Calculations on W incorporated on the Si sublattice (WSi) in dipalladium silicide (Pd2Si) [P-62m] (most stable of the symmetry-inequivalent sites, chemical-potential limits from the pure elements or the onset of spontaneous vacancies, other compounds neglected) with r2SCAN (remark: not checked against measurements) yield a dissolution energy of W from bulk W (Pd-rich) of 1.59 eV and a dissolution energy of W from bulk W (Si-rich) of 3.67 eV.